DFT results

Within DFT (PBEsol), Au3Co (#139) (remark: not the ground state) is found to have a density of states within about 0.2 eV of the Fermi level of 1.255 states/eV per atom, a mean Fermi velocity of 2.384 10⁵ m/s, a spin polarisation near the Fermi level of -75.89 %, a largest spin moment on one atom of 1.768 μB, a magnetocrystalline anisotropy (positive for an easy axis) of 0.057 meV/atom and a magnetocrystalline anisotropy per volume (positive for an easy axis) of 0.585 MJ/m³.